Calculated properties

According to DFT (PBE), a neutral Pt vacancy in PtPdTe2Se2 (Pm) (24-atom cell) has a density of states within about 0.4 eV of the Fermi level of 0.453 states/eV per atom.

At the DFT (LDA) level, AgCu2Sn (P-6m2) shows a density of states within about 0.4 eV of the Fermi level of 0.416 states/eV per atom.

According to vdW-DF-cx, Pb at the In position (site 3 of 3) in CoIn8La2 (#123) (dopant: Pb, 12.5%) has a density of states within about 0.4 eV of the Fermi level of 0.527 states/eV per atom.

According to GFN1-xTB (tight binding), Sb substituting for Ge in GeSi7 (R3) (1 in 4) has a density of states within about 0.4 eV of the Fermi level of 0.237 states/eV per atom.

At the optB88-vdW level, a neutral interstitial H atom in C2MoTa (#187) (36-atom supercell) shows a density of states within about 0.4 eV of the Fermi level of 0.478 states/eV per atom.

At the DFT (PBEsol) level, Na at the Sc position in Ge2MgSc (#38) (dopant: Na, 14.3%) shows a density of states within about 0.4 eV of the Fermi level of 0.443 states/eV per atom.

At the WC level, C at the N position (next to 1 Ti and 5 Zr) in ordered Zr0.4Ti0.6N (#139) (dopant: C, 10%) shows a density of states within about 0.4 eV of the Fermi level of 0.397 states/eV per atom.

According to DFT (r2SCAN), ordered Sn0.5Si0.5C (#44) has a density of states within about 0.4 eV of the Fermi level of 0.240 states/eV per atom.

At the r2SCAN+rVV10 level, Bi at the Ta position in MoN4TaW2 (#164) (1 of 4 replaced) shows a density of states within about 0.4 eV of the Fermi level of 0.418 states/eV per atom.

At the r2SCAN+D3(BJ) level, P at the S position (next to 3 Mo) in MoS2Te2Ti (#156) (1 of 8 replaced) shows a density of states within about 0.4 eV of the Fermi level of 0.392 states/eV per atom.

According to DFT (PBE), a neutral Hf monovacancy in ordered Hf0.4Zr0.6N (#12) (30-atom supercell) has a density of states within about 0.4 eV of the Fermi level of 0.266 states/eV per atom.

At the RPBE level, a neutral interstitial H atom in BaCuP (#194) (24-atom supercell) shows a density of states within about 0.4 eV of the Fermi level of 0.209 states/eV per atom.

According to DFT (PBE), a neutral Zr monovacancy in C15 Mo2Zr (#227) (24-atom supercell) has a density of states within about 0.4 eV of the Fermi level of 0.861 states/eV per atom.

According to DFT (PBEsol), ordered Ta0.5Nb0.5Ru (#123) (ε_biaxial = -0.8%, strain plane (001)) has a density of states within about 0.4 eV of the Fermi level of 0.816 states/eV per atom.

At the DFT (LDA) level, a neutral N monovacancy (next to 2 Hf and 3 Mo) in HfMoN2 (#187) (32-atom supercell) shows a density of states within about 0.4 eV of the Fermi level of 0.465 states/eV per atom.

According to rev-vdW-DF2, omega-Zr (#191) has a density of states within about 0.4 eV of the Fermi level of 1.076 states/eV per atom.